{"formula": "the reaction Ta(HBr)(NH)Br* → Ta(NH)Br* + HBr* on N-terminated ε-TaN(10-11)", "xc": "harmonic transition-state theory on RPBE//rev-vdW-DF2", "remark": "the saddle is mainly another motion than the bond's breaking; further bonds break past the saddle", "log₁₀ of the forward rate constant k_f (s⁻¹) at 200 °C": 6.3, "log₁₀ of the forward rate constant k_f (s⁻¹) at 300 °C": 7.4, "log₁₀ of the forward rate constant k_f (s⁻¹) at 400 °C": 8.1, "log10 k_b (s⁻¹ per site, unit coverages) at 300 °C": 3.3}
{"formula": "CHCHCHCO* + O* -> CCHCHCO* + OH* on Ru (0001)", "xc": "harmonic transition-state theory on optB88-vdW//rev-vdW-DF2", "remark": "the same calculation in rev-vdW-DF2 missed its lab check on barriers", "log10 of the forward rate coefficient in s⁻¹ per surface site at 200 °C, for unit coverages of the reactants": -1.8, "log10 of the forward rate coefficient in s⁻¹ per surface site at 300 °C, for unit coverages of the reactants": 0.9, "log10 of the forward rate coefficient in s⁻¹ per surface site at 400 °C, for unit coverages of the reactants": 2.7, "log10 k_b (s⁻¹ per site, unit coverages) at 300 °C": 3.6}
{"formula": "the reaction Mo(CH3C(CH2)(CH3)N)((CH3)3CN)* → Mo((CH3)3CN)* + CH3C(CH2)(CH3)N* on Mo(110)", "xc": "harmonic transition-state theory on r2SCAN+rVV10//rev-vdW-DF2", "remark": "the same calculation in rev-vdW-DF2 missed its lab check on barriers; a ligand is bound by another atom than usual; the saddle has no imaginary mode on a rigid slab; the barrier may be too low, as DFT didn't follow the whole path", "log₁₀ of the forward rate constant k_f (s⁻¹) at 200 °C": 3.4, "log₁₀ of the forward rate constant k_f (s⁻¹) at 300 °C": 5.2, "log₁₀ of the forward rate constant k_f (s⁻¹) at 400 °C": 6.4}
{"formula": "RhH(PF3)2* + H* -> Rh(PF3)2* + H2* on Rh (111)", "xc": "harmonic transition-state theory on optB88-vdW//rev-vdW-DF2", "remark": "the same calculation in rev-vdW-DF2 missed its lab check on barriers; a bond is so stretched that an adsorbate may be little more than its pieces; a ligand is bound by another atom than usual; the barrier may be far too high, as the path may not begin at the reactant's lowest pose; no saddle was found on the path", "log10 of the forward rate coefficient in s⁻¹ per surface site at 200 °C, for unit coverages of the reactants": 6.8, "log10 of the forward rate coefficient in s⁻¹ per surface site at 300 °C, for unit coverages of the reactants": 8.7, "log10 of the forward rate coefficient in s⁻¹ per surface site at 400 °C, for unit coverages of the reactants": 9.6}
{"formula": "the reaction CpH* → (Cp)* + H* on W(110)", "xc": "harmonic transition-state theory on RPBE//rev-vdW-DF2", "log₁₀ of the forward rate constant k_f (s⁻¹) at 200 °C": 11.1, "log₁₀ of the forward rate constant k_f (s⁻¹) at 300 °C": 11.5, "log₁₀ of the forward rate constant k_f (s⁻¹) at 400 °C": 11.7, "log10 k_b (s⁻¹ per site, unit coverages) at 300 °C": 5.4, "log10 of the reactive sticking probability at 300 °C": 0.0}
{"formula": "CH3CH(ads) → CH2CH(ads) + H(ads) on the Ir(211) surface", "xc": "harmonic transition-state theory on optB88-vdW//rev-vdW-DF2", "remark": "the same calculation in rev-vdW-DF2 missed its lab check on barriers", "log₁₀ of the forward rate constant k_f (s⁻¹) at 200 °C": 9.7, "log₁₀ of the forward rate constant k_f (s⁻¹) at 300 °C": 10.1, "log₁₀ of the forward rate constant k_f (s⁻¹) at 400 °C": 10.5, "log10 k_b (s⁻¹ per site, unit coverages) at 300 °C": 5.7}